Simulation summary

We ran r²SCAN on Sr₃MgIrO₆ (R3̄c) and found that its calculated density is 6.41 g/cc and its cohesive energy (E_coh) is 5.34 eV/atom.

When ZrVZn (P4/nmm) is calculated with r²SCAN, the calculated density is 6.85 g/cc, the formation energy ΔEcp relative to the most competing phases is 160 meV/atom, the cohesive energy (E_coh) is 4.00 eV/atom and the DOS at the Fermi level is 0.83 per eV per atom.

We ran r²SCAN on Ti₂N₂S (P3̄m1) and found that its calculated density is 4.28 g/cc, its formation energy ΔEcp relative to the most competing phases is 54 meV/atom, its cohesive energy (E_coh) is 5.97 eV/atom and its DOS at the Fermi level is 0.03 per eV per atom.

When Ti₆MnGe (F4₁32) is calculated with r²SCAN, the calculated density is 5.35 g/cc, the formation energy ΔEcp relative to the most competing phases is 34 meV/atom, the cohesive energy (E_coh) is 4.65 eV/atom and the DOS at the Fermi level is 0.88 per eV per atom.

We ran r²SCAN on GaRuNbO₆ (P1̄) and found that its calculated density is 6.18 g/cc, its formation energy ΔEcp relative to the most competing phases is 28 meV/atom, its cohesive energy (E_coh) is 5.70 eV/atom and its DOS at the Fermi level is 0.14 per eV per atom.

When Ga2CrO5 (C2/m) is calculated with r²SCAN+U, the calculated density is 4.86 g/cc and the formation energy ΔEcp relative to the most competing phases is 50 meV/atom.

We ran r²SCAN on Nb₄Cr₃Cu₃ (P3̄m1) and found that its calculated density is 8.10 g/cc, its formation energy ΔEcp relative to the most competing phases is 79 meV/atom, its cohesive energy (E_coh) is 4.72 eV/atom and its DOS at the Fermi level is 0.47 per eV per atom.

When Tl₂Ca₂O₅ (Cmc2₁) is calculated with r²SCAN, the calculated density is 7.43 g/cc, the formation energy ΔEcp relative to the most competing phases is -3 meV/atom and the cohesive energy (E_coh) is 4.39 eV/atom.

We ran r²SCAN+rVV10 on PbTiO₄ (Pca2₁) and found that its calculated density is 7.57 g/cc, its formation energy ΔEcp relative to the most competing phases is 9 meV/atom and its cohesive energy (E_coh) is 5.43 eV/atom.

When InVO₃ (P2/c) is calculated with r²SCAN+U, the calculated density is 6.05 g/cc and the formation energy ΔEcp relative to the most competing phases is 35 meV/atom.

We ran r²SCAN on NaSrNbVO₆ (Fdd2) and found that its calculated density is 4.90 g/cc and its cohesive energy (E_coh) is 5.97 eV/atom.

We ran r²SCAN on Y₃Sc₅Ni₈ (Pm3̄m) and found that its calculated density is 5.89 g/cc, its cohesive energy (E_coh) is 4.74 eV/atom and its DOS at the Fermi level is 0.639 per eV per atom.

When PtTiF4 (P21/c) is calculated with r²SCAN+U, the calculated density is 6.57 g/cc, the formation energy ΔEcp relative to the most competing phases is 88 meV/atom and the DOS at the Fermi level is 0.33 per eV per atom.

We ran r²SCAN on bismuth(III) oxide (P3₂) and found that its calculated density is 7.49 g/cc, its formation energy ΔEcp relative to the most competing phases is 85 meV/atom and its cohesive energy (E_coh) is 3.82 eV/atom. As measured, Bi2O3 (P21/c) has a cohesive energy of 3.61 eV per atom (heats of formation). As measured, Bi2O3 (monoclinic, P21/c) has a density of 9200 kg/m³, or 9.2 g/cm³.

We ran r²SCAN+U on PbLa₃W₄O₁₄ (C2/m) and found that its calculated density is 8.72 g/cc.

When IrO(OH) (Pmn2₁) is calculated with r²SCAN+rVV10, the calculated density is 11.18 g/cc, the formation energy ΔEcp relative to the most competing phases is 107 meV/atom and the cohesive energy (E_coh) is 4.76 eV/atom.